Formula	Symmetry	Method	Result
Ra₂PoBr₂	P3̄m1	r2SCAN shifted to the HSE06 gap + spin-orbit coupling	refractive index at long wavelengths 2.10; electronic permittivity 4.41; refractive index at 589 nm 2.25; birefringence at long wavelengths 0.050; birefringence at 589 nm 0.091; onset of direct absorption at 1 per μm 2.66 eV
Fr₂NaGdI₆	Fm3̄m	r2SCAN+rVV10 shifted to the HSE06 gap	refractive index at long wavelengths 1.86; electronic permittivity 3.46; refractive index at 589 nm 1.91; Abbe number 26; onset of direct absorption at 1 per μm 4.03 eV; calculated onset above band gap 0.07 eV
TlYSe₂	R3̄m	r2SCAN+rVV10 shifted to the HSE06 gap	refractive index at long wavelengths 2.73; electronic permittivity 7.45; refractive index at 589 nm 2.99; birefringence at long wavelengths 0.106; birefringence at 589 nm 0.140; onset of direct absorption at 1 per μm 2.86 eV
CsNa₂Cd₂F₇	I4/mmm	r2SCAN shifted to the HSE06 gap	refractive index at long wavelengths 1.49; electronic permittivity 2.21; refractive index at 589 nm 1.50; birefringence at long wavelengths 0.002; birefringence at 589 nm 0.002; Abbe number 72